formula; symmetry; system; functional; result
WNb₄C₂N₃; P-6m2; -; r2SCAN meta-GGA; "lattice constant a 2.966 angstrom; cell length c 14.39 angstrom"
CdZn5S6; R3; neutral H interstitial, 24-atom cell; HSE06 hybrid DFT; "computed maximum bandgap in the neighbourhood of the Fermi energy 1.470 eV; computed energy gap between occupied and unoccupied states 1.208 eV; total spin magnetic moment of the cell 1 μB; maximum local spin moment 0.174 μB"
Sn₂AgPd₂; P-3m1; -; DFT (PBEsol); formation energy from the elements -0.4 eV atom⁻¹
NiCu4Al5; P4/mmm; (101) surface, 11.6 Å film; PET-OMat-S (machine-learned potential); E_surf 1.4 J/m2
HfZrRuRh; F-43m; (110) surface, 6.9 Å film; HISS+SOC; computed band gap 0.0 eV
ordered MoTe₁.₅S₀.₅; Cm; -; HSE06 hybrid DFT; computed band gap 1.2 eV
Ga₂Sr₂Ge; C2/m; (010) surface plane, d_slab = 6.3 Å; HSE06 hybrid DFT; N(E) within ~0.2 eV of EF 0.384 states/eV per atom
ordered Ge₀.₄Si₀.₆; C2/c; (001) surface plane, H-terminated 15.5 Å slab; mTASK; computed band gap 1.8 eV